Ag5 F4 I1 in No. 87; r²SCAN (remark: doubtful: two programs disagree under PBEsol); avg. NN distance at the I site (6 neighbors) 2.786 Å